formula; symmetry; system; functional; mean distance to the nearest neighbour [Å]; distance between the film's outermost nuclei [Å]; shortest distance between two atoms [Å]
Ge2SiC; P3m1; (11-20) surface, 7.0 Å film; PBEsol; 2.080; 7.025; 1.770
Ti2Ag; I4/mmm; (0 0 1) surface, 6.0 Å thick film; PBE; 2.883; 4.001; 2.883